Simulation summary

CH3C(C)CH2 adsorbed on Si-terminated Mo5Si3(110)
functional: optB88-vdW//rev-vdW-DF2
remark: the same calculation in rev-vdW-DF2 missed its lab check
formation energy ΔE_f with respect to gaseous CH4 and H2: 3.36 eV

electron-induced dipolar dissociation of gaseous SF4Br into Br⁻ and SF4⁺
functional: ωB97M-V//ωB97X-D3(BJ)
remark: not checked against measurements; a species has a lower, rearranged form; the neutral has a lower form
minimum energy thermochemically required for the reaction at 0 K: 7.63 eV